According to MVS, Mg4HgO5 (space group C2/m) has a computed band gap E$_{g}$ of 2.5 eV.